First-principles data

V_Ga near the SiO2/GaN interface on the polar faces of GaN (depth 3.3 Å in GaN, interface 1 = Ga-polar (0001) GaN meeting SiO2, 4 N nearest neighbours) was studied in HSE06 (remark: one site in one model; the defect moves or rebonds away from this site; this method missed its lab check), where its Fermi level position above the GaN VBM where the stable charge state changes between +3 and +2 equals 0.79 eV, its thermodynamic transition level (+3/+2), energy below the conduction band edge of GaN equals 2.42 eV, its +3/+2 CTL referenced to the VBM of amorphous SiO2 equals 1.82 eV, its E_CBM(a-SiO2) − ε(+3/+2) equals 5.66 eV, its Fermi level position above the GaN VBM where the stable charge state changes between +2 and 0 equals 0.82 eV and its thermodynamic transition level (+2/0), energy below the conduction band edge of GaN equals 2.39 eV.
Within TASK, an N vacancy in the interfacial region of pseudomorphic Al0.5Ga0.5N on GaN(0001) (4.2-Å depth in GaN relative to interface 1, (0001) (Ga-polar) GaN face adjoining Al0.5Ga0.5N, bonded to 4 Ga atoms) (remark: one site in one model; one charge is only metastable; the same calculation in HSE06 missed its lab check) is found to have a Fermi level position above the GaN VBM where the stable charge state changes between +3 and +1 of -0.03 eV and a Fermi level position above the GaN VBM where the stable charge state changes between +2 and +1 of -0.12 eV.
Within HISS, an N vacancy with added H near the interface of Si3N4 on the polar faces of GaN (1.4 Å into the amorphous Si3N4 from interface 2, the N face, (000-1), of GaN against Si3N4) (remark: one site in one model; a metastable level in HSE06; the passivant doesn't stay bonded at the defect; the same calculation in HSE06 missed its lab check) is found to have a Fermi level position above the GaN VBM where the stable charge state changes between +1 and 0 of 1.26 eV.
nitrogen vacancy (V_N) in the vicinity of the HfO2/GaN(0001) interface (4.1-Å depth in GaN relative to interface 1, (0001) (Ga-polar) GaN face adjoining HfO2, bonded to 4 Ga atoms) was studied in HSE06 (remark: one site in one model; a metastable level; this method missed its lab check), where its Fermi level position above the GaN VBM where the stable charge state changes between +3 and +2 equals 0.63 eV, its thermodynamic transition level (+3/+2), energy below the conduction band edge of GaN equals 2.58 eV, its +3/+2 CTL referenced to the VBM of amorphous HfO2 equals 1.72 eV, its E_CBM(a-HfO2) − ε(+3/+2) equals 3.83 eV, its Fermi level position above the GaN VBM where the stable charge state changes between +2 and +1 equals 0.49 eV and its thermodynamic transition level (+2/+1), energy below the conduction band edge of GaN equals 2.72 eV.
a complex of one nitrogen vacancy and 2 hydrogen atoms near the interface of Al2O3 on GaN(0001) (1.5 Å from the Al2O3/Ga-face GaN(0001) interface (interface 1), on the GaN side) was studied in TASK (remark: one site in one model; the passivant doesn't stay bonded at the defect; the defect moves or rebonds away from this site; includes a wider rearrangement of the stack; its depth differs with its charge; the same calculation in HSE06 missed its lab check), where its Fermi level position above the GaN VBM where the stable charge state changes between +5 and +3 equals 0.93 eV and its Fermi level position above the GaN VBM where the stable charge state changes between +3 and +1 equals 1.13 eV.